Computed values

## amorphous InGaZnO_x (In/Ga/Zn molar ratio 1/3/2), Ga atom (bonded to 4 O; 3.69 Å from the defect) at interstitial H (charge -1; as H on metal; nearest metals Zn at 1.6 Å, In at 2.1 Å, Ga at 2.4 Å, Ga at 3.1 Å and Ga at 3.2 Å)
LAK on r2SCAN geometries results
remark: such values missed their lab check; a learned potential made the glass; usually not the lowest form at this charge; includes a lasting rearrangement of the glass
quadrupole coupling C_Q of ⁷¹Ga: -15.5 MHz

## amorphous InGaZnO_x (In/Ga/Zn molar ratio 3/1/1), Ga atom (bonded to 4 O and 1 H; to 4 O without the defect; 1.85 Å from the defect) at interstitial H (charge -1; as H on metal; nearest metals In at 1.8 Å, Ga at 1.9 Å, In at 2.8 Å, In at 3.0 Å and In at 3.2 Å)
HSE06 on r2SCAN geometries results
remark: such values missed their lab check; a learned potential made the glass; usually not the lowest form at this charge
quadrupole coupling C_Q of ⁷¹Ga: -11.9 MHz

## amorphous gallium zinc oxide with an atomic Ga:Zn ratio of 2:1, Ga atom (bonded to 4 O; 3.94 Å from the defect) at interstitial H (charge -1; as a hydroxyl; nearest metals Ga at 2.5 Å, Ga at 2.5 Å, Zn at 2.6 Å, Zn at 2.7 Å and Ga at 3.1 Å)
LAK on r2SCAN geometries results
remark: such values missed their lab check; a learned potential made the glass; metals trap two of the electrons, and in HSE06 such forms are almost never as stable as charge +1; includes a lasting rearrangement of the glass; the sign means little, as η is near 1
quadrupole coupling C_Q of ⁷¹Ga: 20.7 MHz

## amorphous-phase Ga2O3, Ga atom (bonded to 5 O; to 6 O without the defect; 1.98 Å from the defect) at an O vacancy (charge 0; the missing O was bonded to 4 Ga; nearest metals Ga at 1.4 Å, Ga at 2.0 Å, Ga at 2.1 Å, Ga at 2.2 Å and Ga at 3.4 Å)
HSE06 on r2SCAN geometries results
remark: such values missed their lab check; a learned potential made the glass
quadrupole coupling C_Q of ⁷¹Ga: -20.2 MHz

## amorphous indium gallium oxide with an atomic In:Ga ratio of 3:1, Ga atom (neighbours O at 1.81, 1.82, 1.83 and 1.93 Å; nearest metal Ga at 3.05 Å; 2.53 Å from the defect) at interstitial H (charge +1; as a hydroxyl; nearest metals Ga at 2.5 Å, In at 2.7 Å, Ga at 2.9 Å, Ga at 3.2 Å and In at 3.2 Å)
r²SCAN results
remark: such values missed their lab check; a learned potential made the glass; the sign means little, as η is near 1
quadrupole coupling C_Q of ⁷¹Ga: -14.0 MHz
field-gradient asymmetry η: 0.97

## amorphous In-Ga-Zn oxide (In:Ga:Zn = 2:1:1), Ga atom (neighbours O at 1.82, 1.88 and 1.88 Å; H at 1.64 Å; nearest metal Zn at 3.06 Å; 1.64 Å from the defect) at an O vacancy holding one H (charge +1; as H on metal; the missing O was bonded to 1 In, 1 Ga and 1 Zn; nearest metals Ga at 1.7 Å, Zn at 2.1 Å, In at 2.1 Å, In at 3.6 Å and In at 3.8 Å)
HSE06 on r2SCAN geometries results
remark: such values missed their lab check; a learned potential made the glass
quadrupole coupling C_Q of ⁷¹Ga: -12.7 MHz
field-gradient asymmetry η: 0.41

## amorphous indium gallium oxide with an atomic In:Ga ratio of 1:1, Ga atom (bonded to 4 O at 1.83 to 1.86 Å), defect-free, melt-quenched sample 1
LAK on r2SCAN geometries results
remark: such values missed their lab check; a learned potential made the glass; the sign means little, as η is near 1
quadrupole coupling C_Q of ⁷¹Ga: 17.4 MHz

## InGaZnO4 (amorphous, low density, 5.53 g/cm³), Ga atom (bonded to 4 O; to 5 O without the defect; 2.50 Å from the defect) at an O vacancy (charge +2; the missing O was bonded to 2 In and 2 Ga; nearest metals In at 2.3 Å, Ga at 2.5 Å, In at 2.6 Å, Ga at 3.0 Å and Ga at 3.3 Å)
r²SCAN results
remark: such values missed their lab check; a learned potential made the glass
quadrupole coupling C_Q of ⁷¹Ga: -22.0 MHz
field-gradient asymmetry η: 0.21

## amorphous InGaZnO_x (In/Ga/Zn molar ratio 5/1/6), Ga atom (bonded to 4 O; 3.84 Å from the defect) at interstitial H (charge -1; as H on metal; nearest metals Zn at 1.7 Å, Zn at 1.7 Å, Zn at 1.8 Å, In at 2.9 Å and Zn at 3.3 Å)
r²SCAN results
remark: such values missed their lab check; a learned potential made the glass; usually not the lowest form at this charge; includes a lasting rearrangement of the glass
quadrupole coupling C_Q of ⁷¹Ga: 8.4 MHz
field-gradient asymmetry η: 0.29

## amorphous indium gallium oxide with an atomic In:Ga ratio of 1:2, Ga atom (bonded to 4 O and 1 H; to 4 O without the defect; 2.15 Å from the defect) at interstitial H (charge -1; as H on metal; nearest metals In at 1.8 Å, Ga at 2.1 Å, Ga at 3.1 Å, Ga at 3.4 Å and Ga at 3.7 Å)
r²SCAN results
remark: such values missed their lab check; a learned potential made the glass; usually not the lowest form at this charge
quadrupole coupling C_Q of ⁷¹Ga: 17.5 MHz
field-gradient asymmetry η: 0.65

## amorphous InGaZnO_x (In/Ga/Zn molar ratio 4/2/3), Ga atom (bonded to 4 O; 2.31 Å from the defect) at interstitial H (charge -1; as a hydroxyl; nearest metals Ga at 2.3 Å, Zn at 2.5 Å, Zn at 2.5 Å, Zn at 2.5 Å and Ga at 2.6 Å)
HSE06 on r2SCAN geometries results
remark: such values missed their lab check; a learned potential made the glass; it may ionize in a larger cell; metals trap two of the electrons, and in HSE06 such forms are almost never as stable as charge +1
quadrupole coupling C_Q of ⁷¹Ga: 22.6 MHz

## amorphous InGaZnO_x (In/Ga/Zn molar ratio 1/2/1), Ga atom (bonded to 5 O at 1.82 to 1.99 Å), defect-free, melt-quenched sample 1
LAK on r2SCAN geometries results
remark: such values missed their lab check; a learned potential made the glass
quadrupole coupling C_Q of ⁷¹Ga: -15.5 MHz

## amorphous InGaZnO_x (In/Ga/Zn molar ratio 2/2/1), Ga atom (bonded to 4 O; 2.49 Å from the defect) at interstitial H (charge +1; as a hydroxyl; nearest metals Ga at 2.3 Å, Ga at 2.5 Å, Ga at 2.5 Å, In at 2.6 Å and Zn at 3.0 Å)
LAK on r2SCAN geometries results
remark: such values missed their lab check; a learned potential made the glass
quadrupole coupling C_Q of ⁷¹Ga: 12.1 MHz

## amorphous gallium zinc oxide with an atomic Ga:Zn ratio of 1:1, Ga atom (bonded to 4 O; 3.61 Å from the defect) at an O vacancy (charge 0; the missing O was bonded to 1 Ga and 3 Zn; nearest metals Ga at 1.6 Å, Zn at 1.8 Å, Zn at 2.5 Å, Zn at 2.7 Å and Ga at 3.6 Å)
r²SCAN results
remark: such values missed their lab check; a learned potential made the glass
quadrupole coupling C_Q of ⁷¹Ga: 25.9 MHz
field-gradient asymmetry η: 0.52

## amorphous InGaZnO_x (In/Ga/Zn molar ratio 3/2/1), Ga atom (neighbours O at 1.85, 1.85 and 1.89 Å; H at 1.60 Å; nearest metal Ga at 3.03 Å; 1.6 Å from the defect) at an O vacancy holding one H (charge +1; as H on metal; the missing O was bonded to 2 In, 1 Ga and 1 Zn; nearest metals Ga at 1.9 Å, Zn at 2.5 Å, In at 2.7 Å, In at 3.1 Å and In at 3.6 Å)
LAK on r2SCAN geometries results
remark: such values missed their lab check; a learned potential made the glass
quadrupole coupling C_Q of ⁷¹Ga: 22.2 MHz
field-gradient asymmetry η: 0.21

## amorphous InGaZnO_x (In/Ga/Zn molar ratio 5/1/3), Ga atom (bonded to 4 O at 1.77 to 1.95 Å), defect-free, melt-quenched sample 1
HSE06 on r2SCAN geometries results
remark: such values missed their lab check; a learned potential made the glass
quadrupole coupling C_Q of ⁷¹Ga: 23.2 MHz